Task: estimate the HSE06 result for F substituting for Te (F_Te) in Sb₂TeSe₂ [R3m].
Answer: (+/0) CTL above the VBM 0.64 eV and (+/0) CTL below the CBM 0.00 eV